Calculated properties

Task: estimate the rev-vdW-DF2 result for TiSnSSe3 (Pm).
Answer: electronic DOS in a window of about ±0.2 eV centered on the Fermi energy 0.280 states/eV per atom